Calculated properties

## Mn2Co5Pt in P4mm, +3% biaxial strain in the (110) plane
DFT (PBEsol) results
unit-cell edge length a: 2.732 Å
unit-cell parameter c: 12.88 Å
crystal density: 10.38 g/cc
mean distance to the closest neighbouring atom: 2.427 Å
min. Mn–1NN distance: 2.419 Å
largest Mn–ligand distance in the first coordination shell: 3.096 Å